## corundum-type In<sub>2</sub>O<sub>3</sub> (0001), 7.3 Å film
PBEsol results
E<sub>vac</sub> − E<sub>VBM</sub>: 6.74 eV
experiment: In2O3 (Ia-3): ionisation energy 8.15 eV

## cubic BAs [F-43m], (110) surface, 15.3 Å film
PBE+D3(BJ) results
E<sub>vac</sub> − E<sub>VBM</sub>: 4.95 eV